filled skutterudite Pt4LaGe12; r2SCAN; highest phonon energy 29 meV
V6RhGa (Pm-3); r2SCAN; highest phonon energy 39 meV
δ-Ni2Al3 (P-3m1); r2SCAN; highest phonon energy 51 meV
Heusler ScCu2Ga (Fm-3m); r2SCAN; highest phonon energy 34 meV
Ti2AlC (R3m); r2SCAN; highest phonon energy 85 meV
Rh3LaB2 (P6/mmm, #191); r2SCAN; highest phonon energy 76 meV
In3Cu8Y (R3m, #160); r2SCAN; highest phonon energy 34 meV
Ta2Hf (P63/mmc, #194); r2SCAN; highest phonon energy 27 meV
FeSi-type ruthenium monosilicide (P213, #198), negative charge carriers (e⁻); PBEsol on HSE06 bands + spin-orbit coupling; highest phonon energy 59 meV
tetragonal BaO2 (I4/mmm), holes; PBEsol on HSE06 bands + spin-orbit coupling (remark: At their thermal speed the carriers would travel less than 0.5 nm between collisions, so transport in bands, which the calculation assumes, doesn't hold); highest phonon energy 110 meV
W5Nb (Cmmm, #65); r2SCAN; highest phonon energy 33 meV
In2CuCa (Cmcm, #63); r2SCAN; highest phonon energy 24 meV